Relaxed structures from a DFT study of the reaction WF6 → WF5* + F* (dissociative adsorption) on bare Cu2O(111)

They can include metastable forms, forms that only their symmetry keeps from distorting, and reference structures, such as a clean host or a free molecule. Many lattices were held, and may come from another functional. Learned potentials proposed many of the starting structures, and made any amorphous part.

A slab (64 Cu, 6 F, 32 O and 1 W atoms, net moment 2 μB), relaxed in r2SCAN+rVV10 with the first 48 atoms held:
103
Lattice="11.9648 0 0 -5.9824 10.3618 0 0 0 25" pbc="T T F"
O 3.5 1.739 6
O 9.482 1.739 6
O 0.509 6.92 6
O 6.491 6.92 6
Cu -1.04 2.603 6.627
Cu 4.942 2.603 6.627
Cu -4.031 7.784 6.627
Cu 1.951 7.784 6.627
Cu 3.378 0.077 6.687
Cu 9.361 0.077 6.687
Cu 2.124 2.662 6.716
Cu 8.107 2.662 6.716
Cu 0.387 5.258 6.687
Cu 6.369 5.258 6.687
Cu -0.867 7.843 6.716
Cu 5.116 7.843 6.716
O 0.505 3.472 7.111
O 6.487 3.472 7.111
O -2.486 8.653 7.111
O 3.496 8.653 7.111
Cu -2.011 4.684 7.224
Cu 3.971 4.684 7.224
Cu -5.002 9.865 7.224
Cu 0.98 9.865 7.224
O -0.15 0.395 8.472
O 5.833 0.395 8.472
O -3.141 5.576 8.472
O 2.841 5.576 8.472
Cu 0.05 3.676 8.914
Cu 6.032 3.676 8.914
Cu -2.941 8.857 8.914
Cu 3.041 8.857 8.914
Cu 1.334 1.229 9.211
Cu 4.325 1.218 9.158
Cu 7.316 1.229 9.211
Cu 10.307 1.218 9.158
Cu -1.658 6.41 9.211
Cu 1.334 6.399 9.158
Cu 4.325 6.41 9.211
Cu 7.316 6.399 9.158
Cu 2.772 3.872 9.252
Cu 8.754 3.872 9.252
Cu -0.219 9.053 9.252
Cu 5.763 9.053 9.252
O 2.842 2.11 9.836
O 8.824 2.11 9.836
O -0.149 7.291 9.836
O 5.833 7.291 9.836
O 5.8 3.821 10.749
O -0.338 3.866 10.719
O -3.237 8.844 10.744
O 2.718 9.082 10.723
Cu 4.283 4.737 11.315
Cu -0.272 2.137 11.385
Cu 5.778 2.091 11.433
Cu 1.188 4.715 11.366
Cu 2.751 7.36 11.419
Cu -4.674 9.815 11.387
Cu 1.228 9.944 11.417
Cu 4.238 9.931 11.37
Cu 7.306 4.614 11.531
Cu -1.833 4.652 11.526
Cu -3.246 7.147 11.536
Cu -1.781 9.755 11.461
Cu 2.816 2.013 11.683
Cu 8.747 2.208 11.694
Cu 5.656 7.108 11.66
Cu -0.154 7.226 11.672
O 2.726 5.591 11.932
O -0.181 0.38 11.967
O 5.654 0.353 12.089
O 8.709 5.497 12.297
Cu 8.755 0.588 13.405
O 2.775 1.904 13.542
Cu 3.007 4.581 13.499
O 5.493 7.001 13.496
O -0.137 7.162 13.516
Cu 7.481 2.719 13.597
Cu 9.954 2.679 13.648
Cu -0.205 5.317 13.651
Cu 7.078 7.917 13.692
Cu -1.778 7.976 13.679
Cu 4.097 8.181 13.69
Cu 1.316 8.274 13.737
Cu 2.676 0.089 13.762
Cu 11.595 0.178 13.786
Cu 1.175 2.813 13.777
Cu 5.569 5.171 13.772
Cu 6.078 0.46 13.884
Cu 4.403 2.69 13.937
O -0.436 3.58 14.018
O -3.347 8.702 14.141
O 2.75 9.261 14.182
O 5.955 3.502 14.326
F 5.579 10.282 15.64
F 6.504 0.668 15.663
Cu 8.254 1.399 15.669
F 0.544 2.225 16.377
O 9.85 1.705 16.5
W 11.32 1.078 17.259
F 0.889 0.128 17.814
F 4.413 10.03 18.026
F -0.659 2.129 18.757

A slab (64 Cu, 6 F, 32 O and 1 W atoms), relaxed in r2SCAN+rVV10 with the first 48 atoms held:
103
Lattice="11.9648 0 0 -5.9824 10.3618 0 0 0 25" pbc="T T F"
O 3.5 1.739 6
O 9.482 1.739 6
O 0.509 6.92 6
O 6.491 6.92 6
Cu -1.04 2.603 6.627
Cu 4.942 2.603 6.627
Cu -4.031 7.784 6.627
Cu 1.951 7.784 6.627
Cu 3.378 0.077 6.687
Cu 9.361 0.077 6.687
Cu 2.124 2.662 6.716
Cu 8.107 2.662 6.716
Cu 0.387 5.258 6.687
Cu 6.369 5.258 6.687
Cu -0.867 7.843 6.716
Cu 5.116 7.843 6.716
O 0.505 3.472 7.111
O 6.487 3.472 7.111
O -2.486 8.653 7.111
O 3.496 8.653 7.111
Cu -2.011 4.684 7.224
Cu 3.971 4.684 7.224
Cu -5.002 9.865 7.224
Cu 0.98 9.865 7.224
O -0.15 0.395 8.472
O 5.833 0.395 8.472
O -3.141 5.576 8.472
O 2.841 5.576 8.472
Cu 0.05 3.676 8.914
Cu 6.032 3.676 8.914
Cu -2.941 8.857 8.914
Cu 3.041 8.857 8.914
Cu 1.334 1.229 9.211
Cu 4.325 1.218 9.158
Cu 7.316 1.229 9.211
Cu 10.307 1.218 9.158
Cu -1.658 6.41 9.211
Cu 1.334 6.399 9.158
Cu 4.325 6.41 9.211
Cu 7.316 6.399 9.158
Cu 2.772 3.872 9.252
Cu 8.754 3.872 9.252
Cu -0.219 9.053 9.252
Cu 5.763 9.053 9.252
O 2.842 2.11 9.836
O 8.824 2.11 9.836
O -0.149 7.291 9.836
O 5.833 7.291 9.836
O -0.311 3.873 10.73
O -3.279 8.911 10.733
O 2.797 9.105 10.722
O 5.805 3.868 10.751
Cu 4.281 4.753 11.334
Cu 5.807 2.132 11.406
Cu -0.254 2.153 11.439
Cu 1.201 4.737 11.392
Cu 2.79 7.381 11.425
Cu -1.79 9.822 11.371
Cu 1.283 9.932 11.39
Cu 4.305 9.944 11.419
Cu -1.801 4.692 11.538
Cu 7.309 4.702 11.484
Cu -3.274 7.199 11.483
Cu -4.711 9.843 11.453
Cu 2.817 2.033 11.679
Cu 8.939 2.301 11.675
Cu 5.642 7.129 11.675
Cu -0.121 7.219 11.676
O 5.699 0.37 11.968
O 2.743 5.613 11.959
O -0.169 0.423 12.115
O 8.717 5.558 12.27
Cu 7.635 3.127 13.415
O 2.803 1.938 13.534
Cu 3.02 4.605 13.533
O 5.471 6.965 13.526
O -0.094 7.211 13.522
Cu 8.644 0.899 13.566
Cu 10.105 2.907 13.596
Cu 4.107 8.232 13.643
Cu 2.734 0.105 13.735
Cu -0.123 5.371 13.749
Cu 7.077 7.867 13.691
Cu -1.736 8.036 13.687
Cu 1.322 8.392 13.66
Cu 5.605 0.301 13.803
Cu 5.588 5.116 13.848
Cu 11.25 0.529 13.884
Cu 1.233 2.868 13.853
O 2.77 9.428 13.907
Cu 4.432 2.692 14.002
O -3.356 8.707 14.08
O -0.315 3.664 14.291
O 6.047 3.427 14.483
Cu 7.003 2.002 15.417
F 5.413 0.604 15.579
F 10.909 0.556 15.733
O 8.347 1.2 16.38
F 3.37 9.129 16.798
W 9.689 0.523 17.313
F 10.402 2.195 17.678
F 5.241 10.196 18.172
F 8.765 0.39 18.887

A slab (64 Cu, 6 F, 32 O and 1 W atoms, net moment 2 μB), relaxed in r2SCAN+rVV10 with the first 48 atoms held:
103
Lattice="11.9648 0 0 -5.9824 10.3618 0 0 0 25" pbc="T T F"
O 3.5 1.739 6
O 9.482 1.739 6
O 0.509 6.92 6
O 6.491 6.92 6
Cu -1.04 2.603 6.627
Cu 4.942 2.603 6.627
Cu -4.031 7.784 6.627
Cu 1.951 7.784 6.627
Cu 3.378 0.077 6.687
Cu 9.361 0.077 6.687
Cu 2.124 2.662 6.716
Cu 8.107 2.662 6.716
Cu 0.387 5.258 6.687
Cu 6.369 5.258 6.687
Cu -0.867 7.843 6.716
Cu 5.116 7.843 6.716
O 0.505 3.472 7.111
O 6.487 3.472 7.111
O -2.486 8.653 7.111
O 3.496 8.653 7.111
Cu -2.011 4.684 7.224
Cu 3.971 4.684 7.224
Cu -5.002 9.865 7.224
Cu 0.98 9.865 7.224
O -0.15 0.395 8.472
O 5.833 0.395 8.472
O -3.141 5.576 8.472
O 2.841 5.576 8.472
Cu 0.05 3.676 8.914
Cu 6.032 3.676 8.914
Cu -2.941 8.857 8.914
Cu 3.041 8.857 8.914
Cu 1.334 1.229 9.211
Cu 4.325 1.218 9.158
Cu 7.316 1.229 9.211
Cu 10.307 1.218 9.158
Cu -1.658 6.41 9.211
Cu 1.334 6.399 9.158
Cu 4.325 6.41 9.211
Cu 7.316 6.399 9.158
Cu 2.772 3.872 9.252
Cu 8.754 3.872 9.252
Cu -0.219 9.053 9.252
Cu 5.763 9.053 9.252
O 2.842 2.11 9.836
O 8.824 2.11 9.836
O -0.149 7.291 9.836
O 5.833 7.291 9.836
O -0.325 3.867 10.727
O 5.796 3.878 10.748
O -3.292 8.914 10.731
O 2.781 9.115 10.719
Cu 4.271 4.757 11.343
Cu 5.8 2.141 11.399
Cu -0.288 2.151 11.443
Cu 1.192 4.733 11.375
Cu 2.779 7.39 11.415
Cu -1.797 9.81 11.38
Cu 1.265 9.937 11.386
Cu 4.294 9.939 11.412
Cu -1.817 4.692 11.524
Cu 7.3 4.725 11.473
Cu -3.254 7.216 11.514
Cu -4.712 9.869 11.453
Cu 2.782 2.044 11.679
Cu 8.889 2.303 11.678
Cu 5.619 7.14 11.673
Cu -0.154 7.229 11.676
O 2.727 5.623 11.939
O 5.684 0.378 11.963
O -0.19 0.421 12.121
O 8.712 5.563 12.272
Cu 7.571 3.148 13.398
O 2.75 1.952 13.535
Cu 2.929 4.639 13.538
O 5.421 7.003 13.524
O -0.115 7.229 13.524
Cu 8.576 0.943 13.586
Cu 10.045 2.934 13.599
Cu 4.065 8.28 13.628
Cu 2.708 0.115 13.715
Cu 7.031 7.899 13.686
Cu -1.78 8.022 13.662
Cu 1.301 8.408 13.663
Cu 5.602 0.339 13.798
Cu -0.125 5.387 13.76
Cu 11.201 0.566 13.882
Cu 1.175 2.876 13.853
Cu 5.535 5.158 13.855
O 2.73 9.474 13.892
Cu 4.371 2.732 13.983
O -3.388 8.719 14.066
O -0.368 3.682 14.284
O 5.986 3.462 14.468
Cu 6.971 2.08 15.44
F 5.415 0.65 15.571
F 10.852 0.583 15.73
O 8.312 1.277 16.406
F 3.282 9.182 16.799
W 9.647 0.564 17.323
F 10.402 2.216 17.695
F 5.192 10.193 18.159
F 8.739 0.444 18.907

A slab (64 Cu, 6 F, 32 O and 1 W atoms), relaxed in r2SCAN+rVV10 with the first 48 atoms held:
103
Lattice="11.9648 0 0 -5.9824 10.3618 0 0 0 25" pbc="T T F"
O 3.5 1.739 6
O 9.482 1.739 6
O 0.509 6.92 6
O 6.491 6.92 6
Cu -1.04 2.603 6.627
Cu 4.942 2.603 6.627
Cu -4.031 7.784 6.627
Cu 1.951 7.784 6.627
Cu 3.378 0.077 6.687
Cu 9.361 0.077 6.687
Cu 2.124 2.662 6.716
Cu 8.107 2.662 6.716
Cu 0.387 5.258 6.687
Cu 6.369 5.258 6.687
Cu -0.867 7.843 6.716
Cu 5.116 7.843 6.716
O 0.505 3.472 7.111
O 6.487 3.472 7.111
O -2.486 8.653 7.111
O 3.496 8.653 7.111
Cu -2.011 4.684 7.224
Cu 3.971 4.684 7.224
Cu -5.002 9.865 7.224
Cu 0.98 9.865 7.224
O -0.15 0.395 8.472
O 5.833 0.395 8.472
O -3.141 5.576 8.472
O 2.842 5.576 8.472
Cu 0.05 3.676 8.914
Cu 6.032 3.676 8.914
Cu -2.941 8.857 8.914
Cu 3.041 8.857 8.914
Cu 1.334 1.229 9.211
Cu 4.325 1.218 9.158
Cu 7.316 1.229 9.211
Cu 10.308 1.218 9.158
Cu -1.658 6.41 9.211
Cu 1.334 6.399 9.158
Cu 4.325 6.41 9.211
Cu 7.316 6.399 9.158
Cu 2.772 3.872 9.252
Cu 8.754 3.872 9.252
Cu -0.219 9.053 9.252
Cu 5.763 9.053 9.252
O 2.842 2.11 9.836
O 8.824 2.11 9.836
O -0.149 7.291 9.836
O 5.833 7.291 9.836
O 5.8 3.781 10.737
O -0.243 3.916 10.722
O 2.733 9.002 10.742
O -3.397 9.056 10.704
Cu 1.327 4.687 11.332
Cu 4.217 9.974 11.311
Cu -1.726 4.749 11.426
Cu 2.825 7.262 11.375
Cu -3.346 7.352 11.43
Cu 1.235 9.836 11.437
Cu -1.879 9.868 11.393
Cu -4.829 10.003 11.417
Cu 5.737 2.072 11.452
Cu -0.293 2.235 11.494
Cu 4.342 4.628 11.474
Cu 7.265 4.658 11.454
Cu 8.75 2.027 11.678
Cu 2.689 2.209 11.675
Cu 5.633 7.104 11.667
Cu -0.398 7.398 11.662
O 5.663 0.308 12.02
O 2.849 5.523 12.02
O 11.639 0.509 12.113
O -3.227 5.611 12.058
O 8.65 1.969 13.519
O 2.626 2.371 13.516
Cu 4.435 2.99 13.46
Cu 7.038 3.027 13.459
Cu 1.796 5.905 13.541
O 5.422 6.871 13.506
O -0.682 7.562 13.492
Cu 5.117 9.865 13.626
Cu 2.432 0.544 13.746
Cu 5.509 0.527 13.827
Cu 10.118 3.074 13.764
Cu 1.076 3.355 13.783
Cu 8.269 5.446 13.814
Cu 6.805 8.081 13.831
Cu -2.294 8.412 13.768
Cu 8.654 0.152 13.866
Cu -0.564 5.768 13.91
Cu 0.997 8.199 13.921
Cu 3.904 7.831 13.951
Cu 5.737 5.112 14.107
O -3.828 9.204 14.285
O -0.47 4.053 14.409
O 2.546 8.846 14.563
O 5.637 3.413 14.978
F 7.484 5.436 15.428
F 5.507 0.896 15.677
F 7.539 2.334 16.473
W 5.718 2.633 16.642
F 3.866 2.627 16.746
F 5.875 4.173 17.605
F 5.74 1.556 18.16
